Within r2SCAN+rVV10, the band of the skeletal bend at CH bonded to two C and Pt (mixed with the skeletal bend at C bonded to three C and Pt; the lower in wavenumber of 2 such; one mode per cell) at the reacting site after the step Pt(MeCp)Me3 → Pt(MeCp)Me2* + Me* on Ru(0001) with a (2×2) O adlayer at quarter-monolayer coverage in hcp hollows (1.0 nm² cell) (remark: not checked against measurements; the product may have lower forms) is found to have an infrared intensity I_⊥ (per cell, field perpendicular to the surface plane) of 4.2 km/mol.

Within DFT (r2SCAN), a Si vacancy with added 2 H near the interface of nitrided SiO2 on 4H-SiC(11-20) (2.2 Å into the 4H-SiC from interface 1) (remark: one site in one model; this method missed its lab check) is found to have a C-H bond length, charge state -1 of 1.091 Å, a carbon–hydrogen harmonic stretching wavenumber, charge state -1 of 3075 cm-1, an anharmonic C–H stretching frequency, charge state -1 of 2943 cm-1, a harmonic ω(C-D) at charge state -1 of 2258 cm-1 and an anharmonic C-deuterium stretching vibrational frequency in the -1 charge state of 2186 cm-1.

Pt(C2H5)F5* dissociation to Pt(C2H4)F5* + H* at the (111) surface of platinum was studied in harmonic transition-state theory on RPBE//rev-vdW-DF2 (remark: further bonds break past the saddle), where its decadic logarithm of the forward rate coefficient in s⁻¹ at 200 °C equals -1.0, its decadic logarithm of the forward rate coefficient in s⁻¹ at 300 °C equals 1.3, its decadic logarithm of the forward rate coefficient in s⁻¹ at 400 °C equals 3.0 and its lg(k_rev/s⁻¹) at 300 °C, site-normalised, unit coverages equals 3.8.

The reaction Si-O + NH3 → Si-NH2 + H-O of one molecule with one Si-O bond in Y2Si2O7 (amorphous) (at one 1.61 Å bond picked for a low transition state, with the attacked Si bonded to 4 O, and the leaving O to 1 Si and 2 Y at angles of 88° and 141° to the bond) was studied in r2SCAN+rVV10 (remark: this method missed its lab check on reaction energies; a learned potential made the glass; other bonds change too; the search is unsure in glasses with a metal; the attacked bond doesn't fully break), where its ΔE_r with respect to the isolated gas molecule and the empty glass host (exothermic if < 0) equals 0.04 eV.

A Cl atom (bonded to Al) of intact adsorbed AlCl3 on bare monoclinic ZrO2(-111) (coverage 0.75 per nm²) was studied in r2SCAN+rVV10 (remark: at best metastable, as a reacted form is lower), where its length of the Cl–Al bond equals 2.10 Å and its z − z(top heavy atom of the adsorbate-free surface) equals 3.1 Å.

Na in an interstitial position (Na_i) in PbZrO3 (Pbam) was studied in DD-RSH-CAM (remark: this charge state isn't settled), where its nearest-neighbour Na–O distance, charge state +1 equals 2.14 Å, its nearest-neighbour Na–O distance, charge state 0 equals 2.14 Å and its nearest-neighbour Na–O distance, charge state -1 equals 2.16 Å.

Within hybrid DFT (HSE06), the complex formed by a vacant Ga site and a Zn-on-Ga antisite defect (VGa–ZnGa) in InGaZnO4 (P2/m) (with its cations ordered, net spin 1 μB at charge -1 and 0 μB at charge -2) (remark: one charge is never the lowest (negative U); the spin is unsure; the pair isn't bound at some charges) is found to have a total mass-weighted distortion ΔQ (-1/-2) of 6.31 amu^½ Å and a largest shift in atomic position between the relaxed -1 and -2 charge states of 0.61 Å.

a free-standing (001) slab of polar orthorhombic (Pca21) ZrO2 with 6 cation layers (polar axis c, 1×2 cell, with 2 × (OH⁻ added on the positive face and H⁺ added on the negative face), doped with 2 Gd for Zr and 1 O vacancy per 53 Å² cell, dopants in the outermost cation layer at the polarization's negative face) was studied in r2SCAN+rVV10 (remark: not checked against measurements; includes a lasting rearrangement of the host), where its mean effective coordination number (ECoN) of Gd equals 5.35, its average Gd–ligand distance in the first coordination shell equals 2.274 Å, its average Bader charge on the gadolinium atoms equals 2.12 e, its distance between the two closest Gd atoms equals 3.50 Å, its d_min(Gd–V_O) equals 2.24 Å and its mean bond-vector change far from the dopant atoms equals 0.01 Å.

The complex formed by a vacant Sn site and Hf substituting for Sn (VSn–HfSn) in cassiterite (SnO2) (in the lowest form on its migration path) was studied in hybrid DFT (HSE06) (remark: depends on the cell's size; not checked against measurements), where its relaxation volume in charge state -4 with the Fermi level at the valence band maximum equals 14.6 Å3 and its relaxation volume for q = -4, E_F at the CBM equals -20.6 Å3.

the gas-phase ligand exchange NiH(tmeda)Cl + SiH4 → NiH2(tmeda) + SiH3Cl (tmeda: tetramethylethylenediamine) was studied in PBE0-D3(BJ)//ωB97X-D3(BJ) (remark: not checked against measurements; a ground state's spin is unsure), where its reaction enthalpy ΔH_r (298 K) equals 66.2 kJ mol⁻¹.

Within HSE06 on r2SCAN geometries, a Ga atom (bonded to 4 O; 3.95 Å from the defect) at an O vacancy with two H 3.6 and 3.9 Å away (charge +2; as one H on metal and a hydroxyl; the missing O was bonded to 1 In and 3 Zn; the metals nearest to the vacant site are Zn at 1.7 Å, Zn at 2.2 Å, Zn at 2.2 Å, In at 2.5 Å and Zn at 3.0 Å) in amorphous In-Ga-Zn-O (In:Ga:Zn = 2:1:3) (remark: such values missed their lab check; a learned potential made the glass) is found to have a ⁷¹Ga QCC (C_Q) of 20.9 MHz.

one additional Cl atom incorporated in an amorphous Ir45Ta55 matrix (mean over cells) was studied in r2SCAN on a learned potential's geometries (remark: an unconverged hop may be higher; a learned potential made the glass), where its mean jump distance along the easiest infinite diffusion path equals 1.5 Å.

Within r2SCAN+rVV10, antipolar orthorhombic (Pbca) ZrO2 with V on 12.5% of the cation sites and N on 6.25% of the anion sites (stress-free, one quasi-random Zr28V4O60N4 cell) (remark: not checked against measurements) is found to have a smallest of the three pseudocubic lattice parameters of 4.989 Å, an intermediate pseudocubic lattice parameter of 5.060 Å and a longest pseudocubic lattice parameter of 5.220 Å.

Mo((CH3)3CN)2(N(CH3)2)2 adsorbed on Mo(110) precovered with 2.3 (CH3)3CN per nm² (1.75 nm² cell) was studied in rev-vdW-DF2, where its net adsorbate charge (Bader partitioning of the electron density) equals -0.85 e and its change in work function due to adsorption equals -0.71 eV.

Fe substituting for Ti (FeTi) in TiSi (Pnma) (rich limits set by the pure elements or spontaneous vacancies, ignoring other compounds) was studied in RPBE on r2SCAN geometries (remark: not checked against measurements), where its heat of solution of bulk iron at the Ti-rich limit equals 2.06 eV and its heat of solution of bulk iron at the Si-rich limit equals 0.59 eV.

Within ωB97M-V//r2SCAN+rVV10, the ligand transfer Cl* + HI → I* + HCl, which hands I to a top Mg atom (originally bonded to 5 Cl) on MgCl2(10-14) (1.56 nm² cell) (remark: r2SCAN+rVV10 missed its lab check on barriers; a lower path may exist; the saddle may be that of another motion) is found to have a forward activation barrier starting from the adsorbed reactant of 0.85 eV, a TS energy relative to separated reactants of 0.49 eV and a reverse activation energy from the adsorbed products of 0.24 eV.

Within HSE06 at r2SCAN's lattice, the complex formed by H in an interstitial position and F substituting for O (H_i–F_O) in α-BeO (charge -2, Cs symmetry, local vibrational mode: the highest of 3) is found to have a harmonic wavenumber for a supercell of 104 lattice sites with single-k-point sampling of 2059 cm-1.

Within binary-encounter-Bethe (BEB) theory on Hartree-Fock orbitals with an ωB97M-V threshold, gaseous SiCl3(NSi2H6) (name: trichloro(disilylamino)silane) (remark: this method missed its lab check) is found to have a maximum total EI cross section of 20.5 Å².

the surface step CH3NC(CH2)N* → CH2CN* + CH3N* on aluminum/copper-terminated η2-CuAl(001), cell axes b < c < a was studied in optB88-vdW//rev-vdW-DF2 (remark: not checked against measurements), where its energy of reaction with all species adsorbed separately equals 0.47 eV.

Zn in an interstitial position (Zn_i) in diamond-cubic Ge (Fd-3m) (at the measured lattice, charge +1, spin 1/2, about Td symmetry, nucleus: Ge with 4 Ge at 2.45 Å, 7.36 Å from the atom with the most spin, mean of 4 alike) was studied in hybrid DFT (HSE06) (remark: probably depends on the cell's size; the isotropic part lacks core polarization), where its a_iso(⁷³Ge) equals -1.54 MHz and its uniaxial part (A∥ − A_iso)/2 of the Ge-73 hyperfine tensor equals -0.03 MHz.

Within DFT-PBEsol, randomly placed Ta atoms on Al sites in RuAl (Pm-3m) (6.1 per 100 lattice sites, or 12% of the Al sites) is found to have an RMS atomic displacement from lattice sites of 0.03 Å and an ε₁,max over all cells, relative to the perfect crystal at equal volume, ±2 points of 0.2 %.

Within r2SCAN-D4/SMD//B3LYP-D4, the Si-Si bond oxidation of SiH3-SiH3 (silicon cluster model) by H2SO5 in aqueous solution (3 further explicit waters, etchant at 1 mol/L, its parts already together, one-step oxidation) (remark: this method missed its lab check; the change with temperature is unreliable; another saddle is lower in this method) is found to have a log₁₀(k_TST/s⁻¹) per bond (80 °C, [preassociated etchant] = 1 M) of -1.8 and a log₁₀(k_TST/s⁻¹) per bond (130 °C, [preassociated etchant] = 1 M) of -1.1.

An ordered monolayer of the alcohol C8H18O (R-OH → RO* + H*, R = octyl, H* on a surface anion) on clean wz-ZnO(10-10) surface was studied in r2SCAN+rVV10 on rev-vdW-DF2 geometries (remark: this kind of calculation missed its lab check; at one density or more, protons moved, so the layer isn't quite the equation's product), where its grafting density giving the lowest per-molecule energy (of 2.98, 3.98 and 4.47) equals 2.98 molecules/nm².

Within r2SCAN+rVV10, hexafluorobutadiene adsorbed on aminated monoclinic HfO2(001), with 3.8 bridging NH2 and 3.8 bridging OH per nm² (coverage 0.95 per nm², intact) (remark: not checked against measurements; the surface is metastable, as it has a lower form; at best metastable, as a reacted form is lower in r2SCAN+rVV10) is found to have an adsorption energy, negative when adsorption is favourable of -0.60 eV.